DFT results

A (110) slab of ordered Cd₀.₇₅Zn₀.₂₅Te (#121) was studied in r2SCAN+rVV10, where its surface energy per unit area equals 0.4 J/m2. A (100) slab of chalcopyrite ZnSiSb₂ was studied in r2SCAN+rVV10, where its surface energy per unit area equals 0.8 J/m2.